Simulation summary

PET-MAD-S 1.6 (machine-learned potential) gives AuCuSn2 (space group #44) (biaxially strained by +3% in the (100) plane) a volume of 21.4 Å³ per atom.